Computed values

crystal & symmetry & system & method & cell length a [angstrom] & unit cell dimension c [angstrom] & average nearest-neighbor distance at the 6-coordinate dopant site [angstrom] & per-atom volume change ΔV/V$_{0}$ [%] \\
\hline
trigonal Zr$_{4}$Al$_{2}$CN & P$\bar{3}$m1 & O incorporated on the C sublattice, 1 in 4 & DFT-PBEsol & 3.250 & 14.31 & 2.278 & -1.149 \\